Computed values

compound & space group & functional & result \\
\hline
C10H9FN2O4 & P-1 & r2SCAN+rVV10 & 2p orbital population per C atom (occupied states) 2.6; C 2p-band center vs. VBM (occupied states) -5.24 eV; 1s orbital population per H atom (occupied states) 0.7; H 1s-band center vs. VBM (occupied states) -5.35 eV; 2p orbital population per O atom (occupied states) 4.4; O 2p-band center vs. VBM (occupied states) -3.46 eV \\
Ba2MgSbO6 & Fm-3m & r2SCAN & ΔE_f -2.47 eV per atom \\